## NiIrP (F-43m), (210) surface, no spin
r2SCAN results
surface energy γ: 1.6 J/m²